Simulation summary

Co$_3$NiAs$_{12}$ (space group R-3) by DFT (r2SCAN) → occupation n_3d per Co atom 7.9, cobalt 3d band centre (filled states only, Fermi level at zero) -2.61 eV, occupation n_3d per Ni atom 8.7, nickel 3d band centre (filled states only, Fermi level at zero) -3.28 eV, occupation n_4s per As atom 1.7, arsenic 4s band centre (filled states only, Fermi level at zero) -11.66 eV
LiGaPo$_2$ (space group I-42d) by r2SCAN+rVV10 → ab-plane hole mass 0.57 mₑ, hole effective mass along the c axis 0.28 mₑ
Fe$_2$Ti$_3$Sb(PO$_4$)$_6$ (space group P1) by hybrid DFT (HSE06) → max. abs. magnetic moment per Fe atom (within atomic spheres) 3.56 μ_B, max. abs. magnetic moment per Ti atom (within atomic spheres) 0.72 μ_B
Li4Sr3Sb4 (space group Immm) by r2SCAN+rVV10 → CIELAB lightness L* 64, a* (CIELAB colour) 0.00, CIELAB b* -7, CIE 1976 a,b chroma 7
KAgPuSe3 (space group Cmcm) by r2SCAN+rVV10 → mean atomic volume 27.0 Å³/atom
Pd10Au11Sn3 (space group P4mm) by DFT (r2SCAN) → ρλ along the worst axis 63.8 ×10⁻¹⁶ Ω m²
La$_2$AuO$_4$ (space group Cmce) by hybrid DFT (HSE06) → computed energy band gap 0.00 eV
ZrPd$_7$Ga$_2$ (space group I4/mmm) by DFT (r2SCAN) → reflectance (λ = 450 nm) 58 %, reflectance (λ = 550 nm) 61 %, reflectance (λ = 633 nm) 60 %, reflectance (λ = 650 nm) 59 %
Fe$_3$Co$_4$Ir (space group P4/mmm), 193Ir Mössbauer spectrum by DFT (r2SCAN) → δ$_{IS}$ (Ir, rel. to Ir metal) 0.73 mm/s
FeP$_4$ (space group P2$_1$/c) by DFT (r2SCAN) → electron effective mass m* 0.93 mₑ
K2SeF6 (space group P-3m1) by DFT (r2SCAN) → distance to the convex hull 13 meV per atom, cohesive energy E$_c$ 3.44 eV atom⁻¹, calculated density 3.35 g/cm^3
Pd$_{14}$AgSe (space group Amm2) by DFT (r2SCAN) → mean atomic volume 15.3 Å³/atom
Sc$_2$Ni$_3$Zn$_4$ (space group Fmmm) by DFT (r2SCAN) → ρλ along the worst axis 29.4 ×10⁻¹⁶ Ω m²
Ta$_4$WSe$_{10}$ (space group Cm) by r2SCAN+rVV10 → net spin moment 0.12 Bohr magnetons per atom
Ca6PS4 (space group Cmcm) by hybrid DFT (HSE06) → computed energy band gap 0.19 eV
LaSmNBr$_3$ (space group C2/m) by r2SCAN+rVV10 → absolute value of eQV_zz/h at the nitrogen nucleus 0.743 MHz, max. NQR freq. (N) 0.572 MHz
YBO$_2$Se (space group Cmc2$_1$) by r2SCAN shifted to the HSE06 gap → absorption threshold for vertical transitions at α = 1 μm⁻¹ 3.85 eV, computed onset energy in excess of the band gap E$_g$ 0.56 eV, absorption threshold for vertical transitions at α = 10 μm⁻¹ 4.02 eV, direct optical absorption coefficient α at λ = 589 nm 0.00 per μm, photovoltaic efficiency limit of a 0.5 μm film from direct optical transitions 0.1 %
Cs5PaSe5 (space group C2) by r2SCAN+rVV10 → nearest-neighbour Pa–Se distance 2.70 Å, nearest-neighbour Cs–Se distance 3.46 Å
Ca$_4$BiO(PO$_4$)$_3$ (space group P2$_1$/m) by r2SCAN shifted to the HSE06 gap → b-axis refractive index at 589 nm 1.77, refractive index for 589 nm light polarised at an angle of 28° to the a-axis 1.79, n (λ = 589 nm, E at 58° to c) 1.81
UCu$_2$P$_2$ (space group P-3m1) by DFT (r2SCAN) → real part of the dielectric constant at a wavelength of 633 nm 9.2, Im(ε) at 633 nm 17
YIr2Ge4 (space group Pnma) by DFT (r2SCAN) → V$_{zz}$ at the Y nucleus 4.27 ×10²¹ V/m², asymmetry parameter η of the Y EFG tensor 0.36
Sr$_2$MgIr$_2$ (space group Immm) by DFT (r2SCAN) → logarithmic volume derivative of the magnetic moment 3.37, modulus of hydrostatic compression 67.3 GPa
Ba$_4$AsI$_5$ (space group C2/m) by r2SCAN+rVV10 → electron effective mass along b 0.37 mₑ, electron effective mass along the c axis 0.43 mₑ, effective electron mass along a* 2.4 mₑ
MgCoF$_6$ (space group P-31c) by r2SCAN+U shifted to the HSE06 gap → long-wavelength refractive index 1.71, optical dielectric constant 2.92, 589 nm refractive index 1.76, long-wavelength birefringence 0.002, birefringence value (Δn) at λ = 589 nm 0.003, Abbe value 18